Within ωB97M-V/SMD//B3LYP-D4, HF attack on SiH2(OH)-H with Si–H cleavage in water (3 extra explicit H2O, [etchant] = 1 M, associative pathway) (remark: this method missed its lab check) is found to have a ΔG of the reactant complex vs. separated reactants (25 °C) of 19.4 kJ mol⁻¹, a G(adduct intermediate) − G(separated reactants) at 25 °C of 55.2 kJ mol⁻¹, a relative Gibbs energy of TS2 (Si-H cleavage and H transfer, 25 °C, separated reactants = 0) of 64.2 kJ mol⁻¹ and a ΔG of the product complex vs. separated reactants (25 °C) of -80.4 kJ mol⁻¹. OH⁻ attack with Si–N bond breaking at the SiF2-NH site of a SiF2NH(SiH2NH) ring cluster representing silicon nitride in aqueous medium (3 extra explicit H2O, [etchant] = 1 M, associative pathway) was studied in r2SCAN-D4/SMD//B3LYP-D4 (remark: this method missed its lab check), where its ΔG of the reactant complex vs. separated reactants (25 °C) equals 32.6 kJ mol⁻¹, its free energy of TS1 (Si–O formation with H transfer) relative to the isolated reactants at 25 °C equals 33.3 kJ mol⁻¹, its G(adduct intermediate) − G(separated reactants) at 25 °C equals -56.0 kJ mol⁻¹, its ΔG(TS2, Si–N cleavage + 2 H transfers) vs. separated reactants at 25 °C equals -57.8 kJ mol⁻¹ and its ΔG of the product complex vs. separated reactants (25 °C) equals -157.8 kJ mol⁻¹.